Calculated properties

Crystal & Symmetry & Method & σ$_a$/τ (undoped, 900 K) [×10¹⁸ per Ω m s] & σ$_b$/τ (undoped, 900 K) [×10¹⁸ per Ω m s] & Intrinsic electrical conductivity in the c direction divided by the relaxation time at 900 K [×10¹⁸ per Ω m s] \\
\hline
Ba2InAsS5 & Cmc21 & HSE06 with spin–orbit coupling & 0.00015 & 4.1e-06 & 3.5e-05 \\